Simulation summary

When electron ionization of gaseous SnCl3(NH2) with neutral loss of SnCl3 to leave NH2⁺ and 2 free electrons is calculated with ωB97M-V//ωB97X-D3(BJ) (remark: not checked against measurements), the 0 K thermochemical limit for the reaction is 14.13 eV.